DFT results

r²SCANh run on Ag8Cd4Si4SeS15 in Cm, No. 8 finished: theoretical band gap with spin-orbit coupling = 1.94 eV, density = 4.59 g/cm³, energy above competing phases = 18 meV/atom
r²SCAN+rVV10 run on BiBO3 in P21/c finished: shear modulus = 35 GPa, Young's modulus = 90 GPa